DFT results

* clean AlN(10-10) with adsorbed AlCl3, coverage 1.08 per nm², reacted: split into AlCl2 (on Al and N) and Cl (on Al), 1 Al-Cl bond opened: RPBE-D3//r²SCAN+rVV10 (remark: not checked against measurements; counts from the monomer, though the vapour can be largely dimers; other products may be lower) ΔE$_{ads}$, reactive, from the gas phase (exothermic < 0) -4.03 eV
* Hf(NMe2)4 adsorbed on chlorinated rutile TiO2(110), with 2.6 terminal Cl and 2.6 bridging Cl per nm², coverage 0.87 per nm², reacted: its Hf on 2 Cl and 1 O, rearranged, and in the adsorbate 1 Hf-N bond opened and 1 N-N bond formed: RPBE-D3//r²SCAN+rVV10 (remark: not checked against measurements; electrons probably enter the slab's conduction band, so it's sensitive to the cell and method; depends on the slab's thickness; other products may be lower) ΔE$_{ads}$, reactive, from the gas phase (exothermic < 0) -1.79 eV
* acetic acid adsorbed on hydroxylated monoclinic ZrO2(-111), with 4.5 bridging OH per nm², coverage 0.75 per nm², reacted: split into C2H3O2 (on Zr) and H (on O), 1 O-H bond opened: ωB97M-V//r²SCAN+rVV10 (remark: not checked against measurements; other products may be lower) ΔE$_{ads}$, reactive, from the gas phase (exothermic < 0) -1.78 eV
* Br2 adsorbed on Ir(111), with a quarter layer of O in fcc hollows (2×2), coverage 0.98 per nm², reacted: split into 2 × Br (on Ir), 1 Br-Br bond opened: vdW-DF2 (remark: not checked against measurements; other products may be lower) ΔE$_{ads}$, reactive, from the gas phase (exothermic < 0) -2.44 eV